{"formula": "ordered Hf0.5Ti0.5SSe", "sg": "P2/m", "xc": "HSE06+D3(BJ)", "theoretical band gap [eV]": 0.50}
{"formula": "ordered MgSnSe1.5Te0.5", "sg": "Cm", "case": "with the lattice vectors of Mg2Pb2Se3Te", "xc": "PBEsol", "lowest optical phonon at the zone centre (negative if imaginary) [cm⁻¹]": 47.65}